First-principles data

crystal & space group & system & method & remark & result \\
\hline
tetragonal LaPtAgPbSn & P4/nmm & - & DFT (PBEsol) & - & formation energy per atom -0.6 eV/atom \\
cubic Co$_{15}$Ir$_8$B$_6$ & Fm$\bar{3}$m & - & DFT (r2SCAN) & - & crystal density 12.95 g/cm³; E$_{compound}$ − E$_{competing}$ phases 54 meV/atom; cohesive energy of the solid 5.76 eV/atom; N(E$_F$) 0.69 per eV per atom \\
tetragonal GaZrSe & P4/nmm & - & r2SCAN+rVV10 & - & V/N 19 Å^3/atom \\
WS2, doped with 10^20.7 cm⁻³ Nb, grown at 1100 °C with anion share 0.7 and 10^−3.5 bar of hydrogen, annealed at 425 °C & - & - & VASP (PBEsol) & hydrogen from H2 or its compound with the anion, whichever gives it the lower chemical potential & base-10 logarithm of the hole concentration per cm³ 20.70; thermal ionisation energy of the acceptor 0.110 eV; solid solubility as log10(atoms/cm³) 20.87; supersaturation Δμ -0.139 eV \\
HfO2: monoclinic HfO2 with 1 N and 1 O added, in charge state −1, structure b38f01 & - & - & our DFT code (PBEsol) & - & relative energy (starting structure = 0) -0.91 eV \\
fourfold-coordinated vacancy adjacent to Ta and Mg in Y$_2$O$_3$ at Δμ(O) = −2 eV & - & - & VASP (PBEsol, Makov-Payne) & - & thermal ionisation energy of the first trapped electron 1.96 eV; relaxation energy (1st e⁻) 1.05 eV; effective correlation energy U 0.495 eV; binding energy E$_{bind}$ 0.750 eV \\
trigonal K$_5$Tl(IO$_3$)$_6$ & P3 & - & DFT (r2SCAN) & - & crystal density 4.50 g/cm³; E$_{compound}$ − E$_{competing}$ phases 2 meV/atom; cohesive energy of the solid 3.10 eV/atom \\
rhombohedral NaAcSe$_2$ & R$\bar{3}$m & - & DFT (r2SCAN) & - & net spin moment 0.0 Bohr magnetons per atom \\
orthorhombic BaPrNi$_2$(001) & Pmmn & spin polarization neglected & DFT (r2SCAN) & - & surface formation energy 0.2 J/m² \\
surface with H–Si(NH)–O–Si–OH dimers at an applied strain of +0.5% & - & - & DFT (PBE) & - & E$_{strain}$ + E$_{steric}$ 0.77 eV per dimer; IE 4.16 eV \\
F/Si$_5$/H at 1.5% tensile strain and an electron density of 1.6×10¹³ cm⁻² & - & - & Quantum ESPRESSO (PBE, charged gate) & - & electric-field-induced change in E$_g$ 14 meV \\
beryllium-doped AlSb with a dopant concentration of 10^19.3 cm⁻³, grown at 500 °C and anion share 1 & - & - & VASP (PBEsol with hybrid band edges) & in holes, at the solubility limit & log10 of the maximum achievable doping in cm⁻³ 18.44 \\
Rb3Hg2Cl7 & I4/mmm & - & r2SCAN+rVV10 & - & formation energy per atom -1.6 eV/atom \\
tetragonal CdBeTe$_2$ & I$\bar{4}$2d & H$_{\mathrm{i}}$ center & the study of a defect in HSE06 (on r2SCAN's structures) & - & depth of the defect donor level from the conduction band edge (HSE06 hybrid functional) 1.61 eV; acceptor transition level of the defect above the valence band maximum (HSE06) 1.05 eV; HSE06 ionization energy of the deepest defect level, measured from the nearer band edge 1.05 eV \\
GaAs with 25% AlAs, doped with 10^18.55 cm⁻³ Be, grown at 400 °C with anion share 0 & - & - & VASP (PBEsol with hybrid band edges) & - & base-10 logarithm of the hole concentration per cm³ 18.00; supersaturation Δμ 0.328 eV \\
GaAs, doped with 10^18.3 cm⁻³ Be, grown at 600 °C with anion share 0.5 & - & - & HSE (33% exact exchange) defect energies in mass action & an upper limit & log₁₀ of the charge carried by compensating defects in e per cm³ 12 \\
tetragonal NaBaRhSi & P4/nmm & - & r2SCAN+rVV10 & - & formation energy per atom -0.6 eV/atom \\
orthorhombic Ba$_2$RhAg(001) & Amm2 & - & DFT (r2SCAN) & - & surface formation energy 0.3 J/m² \\
PrPt2B & P6222 & - & DFT (r2SCAN) & - & formation energy per atom -1.0 eV/atom \\
antifluorite PtK2Cl6 & - & - & vdW-DF-cx & - & net spin moment 0.0 Bohr magnetons per atom \\
Ba3Er2O5Te & P4/mmm & - & hybrid DFT (HSE06) & 4f levels left out & computed bandgap energy 3.0 eV \\
monoclinic WIr$_2$ & C2/m & - & DFT (r2SCAN) & - & V/N 15 Å^3/atom \\
magnesium-doped GaN with a dopant concentration of 10^17 cm⁻³, annealed at 800 °C after growth at 1250 °C, an anion share of 0.9 and a hydrogen partial pressure of 10^−2 bar & - & - & VASP (PBEsol with hybrid band edges) & hydrogen from H2 or its compound with the anion, whichever gives it the lower chemical potential & thermal ionisation energy of the acceptor 0.529 eV \\
26% GaAs-alloyed GaP:Be (N_Be = 10^17.18 cm⁻³, T$_{growth}$ = 900 °C, anion share = 0.15) & - & - & HSE (33% exact exchange) defect energies in mass action & in holes, at the solubility limit & log10 of the maximum achievable doping in cm⁻³ 18.97 \\